Computed values

crystal & method & remark & result \\
\hline
In0.1875Al0.75Ga0.0625Sb/In0.5625Ga0.4375As on In0.875Al0.125As(001) & HSE06 + spin-orbit coupling & - & conduction band offset (In$_{0.5625}$Ga$_{0.4375}$As relative to In$_{0.1875}$Al$_{0.75}$Ga$_{0.0625}$Sb) -1.169 eV; valence band offset (In$_{0.1875}$Al$_{0.75}$Ga$_{0.0625}$Sb relative to In$_{0.5625}$Ga$_{0.4375}$As) 0.333 eV; theoretical band gap of In$_{0.1875}$Al$_{0.75}$Ga$_{0.0625}$Sb 1.165 eV; theoretical band gap of In$_{0.5625}$Ga$_{0.4375}$As 0.329 eV \\
Al$_{0.25}$Ga$_{0.75}$P/In$_{0.125}$Al$_{0.875}$P heterostructure, coherently strained to (001)-oriented Al$_{0.25}$Ga$_{0.75}$P & HSE06 + spin-orbit coupling & - & conduction band offset (In$_{0.125}$Al$_{0.875}$P relative to Al$_{0.25}$Ga$_{0.75}$P) -0.404 eV; valence band offset (Al$_{0.25}$Ga$_{0.75}$P relative to In$_{0.125}$Al$_{0.875}$P) 0.270 eV; theoretical band gap of Al$_{0.25}$Ga$_{0.75}$P 2.239 eV; theoretical band gap of In$_{0.125}$Al$_{0.875}$P 2.105 eV \\
Hg$_{0.5}$Mg$_{0.5}$S/Zn$_{0.75}$Cd$_{0.25}$S$_{0.8125}$Te$_{0.1875}$ heterostructure, coherently strained to (110)-oriented GaAs & HSE06 + spin-orbit coupling & - & conduction band offset (Zn$_{0.75}$Cd$_{0.25}$S$_{0.8125}$Te$_{0.1875}$ relative to Hg$_{0.5}$Mg$_{0.5}$S) 0.568 eV; valence band offset (Hg$_{0.5}$Mg$_{0.5}$S relative to Zn$_{0.75}$Cd$_{0.25}$S$_{0.8125}$Te$_{0.1875}$) -0.506 eV; theoretical band gap of Hg$_{0.5}$Mg$_{0.5}$S 2.008 eV; theoretical band gap of Zn$_{0.75}$Cd$_{0.25}$S$_{0.8125}$Te$_{0.1875}$ 2.070 eV \\
Ba$_{0.5}$Pb$_{0.5}$Ti$_{0.75}$Ge$_{0.25}$O$_{3}$/AgSbO$_{3}$ heterostructure, coherently strained to (001)-oriented AgSbO$_{3}$ & a dielectric-dependent hybrid + spin-orbit coupling & this method failed a lab check: barrier for electrons & conduction band offset (AgSbO$_{3}$ relative to Ba$_{0.5}$Pb$_{0.5}$Ti$_{0.75}$Ge$_{0.25}$O$_{3}$) -1.972 eV \\
CdSe$_{0.8125}$Te$_{0.1875}$/GaAs$_{0.1875}$Sb$_{0.8125}$ heterostructure, coherently strained to (110)-oriented GaSb & HSE06 + spin-orbit coupling & this method failed a lab check: barrier for electrons & conduction band offset (GaAs$_{0.1875}$Sb$_{0.8125}$ relative to CdSe$_{0.8125}$Te$_{0.1875}$) 0.244 eV \\
MgS/ZnS$_{0.375}$Se$_{0.625}$ heterostructure, coherently strained to (001)-oriented Hg$_{0.5}$Zn$_{0.5}$S & HSE06 + spin-orbit coupling & - & conduction band offset (ZnS$_{0.375}$Se$_{0.625}$ relative to MgS) -0.550 eV; valence band offset (MgS relative to ZnS$_{0.375}$Se$_{0.625}$) -1.479 eV; theoretical band gap of MgS 4.543 eV; theoretical band gap of ZnS$_{0.375}$Se$_{0.625}$ 2.514 eV \\
Al$_{0.9375}$Ga$_{0.0625}$As$_{0.5625}$P$_{0.4375}$/GaAs heterostructure, coherently strained to (110)-oriented GaAs & HSE06 + spin-orbit coupling & - & conduction band offset (GaAs relative to Al$_{0.9375}$Ga$_{0.0625}$As$_{0.5625}$P$_{0.4375}$) 0.010 eV; valence band offset (Al$_{0.9375}$Ga$_{0.0625}$As$_{0.5625}$P$_{0.4375}$ relative to GaAs) -0.697 eV; theoretical band gap of Al$_{0.9375}$Ga$_{0.0625}$As$_{0.5625}$P$_{0.4375}$ 1.991 eV; theoretical band gap of GaAs 1.304 eV \\
Si$_{0.03125}$Ge$_{0.96875}$/ZnSe$_{0.8125}$Te$_{0.1875}$ heterostructure, coherently strained to (110)-oriented GaAs & HSE06 + spin-orbit coupling & this method failed a lab check: barrier for electrons & conduction band offset (ZnSe$_{0.8125}$Te$_{0.1875}$ relative to Si$_{0.03125}$Ge$_{0.96875}$) 0.138 eV \\